| formula | symmetry | theory | result |
|---|---|---|---|
| CrMnRhGa | F-43m | DFT (r2SCAN) | intensity reflection coefficient at 450 nm 39 %; intensity reflection coefficient at 550 nm 47 %; intensity reflection coefficient at 633 nm 51 %; intensity reflection coefficient at 650 nm 51 % |
| YBi$_3$Te$_6$ | #11 | r2SCAN+rVV10 | number of electrons in occupied 5p states per Te atom 4.4; centroid of the occupied Te 5p PDOS (E$_{VBM}$ = 0) -2.47 eV |
| La$_4$Ni$_3$RuSi$_4$ | #115 | DFT (r2SCAN) | Bader partial charge averaged over La sites 1.24 e; Bader partial charge averaged over Ni sites -0.52 e; Bader partial charge averaged over Ru sites -1.10 e; Bader partial charge averaged over Si sites -0.57 e |
| Rb$_3$Fe$_2$S$_4$ | #62 | r2SCAN+rVV10 | heat of formation -1.12 eV atom⁻¹ |
| Sr2ThH8 | Immm, No. 71 | hybrid DFT (HSE06) | calculated band-gap energy 2.42 eV |
| ErMgAg | #189 | DFT (r2SCAN) | Bader partial charge averaged over Er sites 1.42 e; Bader partial charge averaged over Mg sites 1.29 e; Bader partial charge averaged over Ag sites -2.71 e |
| Rh$_5$Ga$_2$As | #55 | DFT (r2SCAN) | electric field gradient V$_{zz}$ at Ga 6.71 ×10²¹ V/m²; EFG asymmetry (Ga) 0.01; magnitude of C$_Q$(Ga) 27.7 MHz; highest nuclear quadrupole resonance frequency of gallium 13.9 MHz; electric field gradient V$_{zz}$ at As 10.0 ×10²¹ V/m²; EFG asymmetry (As) 0.03 |
| Mn6Ge2P | P-62m | DFT (r2SCAN) | magnetic moment at the Ge site -0.18 μ_B; magnetic moment at the P site -0.15 μ_B |
| BaCuO$_2$ | #12 | r2SCAN+U | convex hull distance ΔE$_{hull}$ 214 meV/atom; theoretical density 4.39 g/cc |
| Ba2Ir2Ga | C2/c | DFT (r2SCAN) | number of electrons in occupied 5p states per Ba atom 5.9; Ba 5p-band center vs. E$_F$ (occupied states) -13.54 eV; number of electrons in occupied 5d states per Ir atom 8.4; Ir 5d-band center vs. E$_F$ (occupied states) -2.10 eV; number of electrons in occupied 4s states per Ga atom 1.5; Ga 4s-band center vs. E$_F$ (occupied states) -6.41 eV |
| C$_{11}$H$_{15}$N$_3$O$_3$ | #2 | r2SCAN+rVV10 | Bader partial charge averaged over C sites 0.52 e; Bader partial charge averaged over H sites 0.13 e; Bader partial charge averaged over O sites -1.25 e; Bader partial charge averaged over N sites -1.32 e |
| LaRu2Ge2 | I4/mmm | DFT (r2SCAN) | absorptive part ε$_2$ of the interband dielectric function averaged from 800 to 2500 nm 20 |
| Sr$_6$RhIr | #12 | r2SCAN+rVV10 | number of electrons in occupied 4d states per Rh atom 9.2; Rh 4d-band center vs. E$_F$ (occupied states) -1.48 eV; number of electrons in occupied 5d states per Ir atom 9.0; Ir 5d-band center vs. E$_F$ (occupied states) -1.59 eV |
| Sc$_3$Au$_2$Sn$_3$ | #189 | DFT (r2SCAN) | Sc 3d partial density of states at the Fermi level per eV per Sc atom 0.91; Au 5d partial density of states at the Fermi level per eV per Au atom 0.10; Sn 5s partial density of states at the Fermi level per eV per Sn atom 0.035; Sn 5p partial density of states at the Fermi level per eV per Sn atom 0.28 |
| Zn$_2$AlSb(OH)$_{12}$ | #147 | r2SCAN+rVV10 shifted to the HSE06 gap | RI (long-wavelength limit) 1.60; electronic part of the relative permittivity (ε$_{el}$) 2.57; refractive index at 589 nm 1.62; long-wavelength Δn 0.006; birefringence at 589 nm 0.008; Abbe number 67 |
| K$_5$In$_3$F$_{14}$ | #128 | DFT (r2SCAN) | shortest In–F distance 2.06 Å; shortest K–F distance 2.57 Å |
| tetragonal Ruddlesden-Popper Sr$_3$Hf$_2$O$_7$ | #139 | r2SCAN shifted to the HSE06 gap | RI at 589 nm (polarization ⊥ c) 1.94; c-axis refractive index at 589 nm 1.96 |
| YbZnGaAl$_2$ | #107 | DFT (r2SCAN) | average Bader volume of Yb 17.1 Å3; average Bader volume of Zn 23.9 Å3; average Bader volume of Ga 26.7 Å3; average Bader volume of Al 12.6 Å3 |
| C4H11Br2N | Pnma | hybrid DFT (HSE06) | calculated band-gap energy 5.51 eV |
| Ca2AgScTe4 | P2/m | r2SCAN+rVV10 | heat of formation -1.34 eV atom⁻¹ |
| Ba$_3$TaNb$_4$O$_{15}$ | #127 | DFT (r2SCAN) | density of states at the Fermi level 0.083 per eV per atom |
| Sr$_2$NiRuIn$_4$ | #38 | DFT (r2SCAN) | intensity reflection coefficient at 450 nm 46 %; intensity reflection coefficient at 550 nm 46 %; intensity reflection coefficient at 633 nm 55 %; intensity reflection coefficient at 650 nm 56 % |
| NdAu2In | Fm-3m, No. 225 | DFT (r2SCAN) | shear modulus G 18.9 GPa; E 53.0 GPa; Poisson ratio 0.40; theoretical density 12.2 g/cc; bulk modulus under hydrostatic loading 92.9 GPa; universal anisotropy 0.06 |
| CaCuScTe3 | Cmcm | r2SCAN+rVV10 | energy separation ΔE to the next valence band 0.00 eV |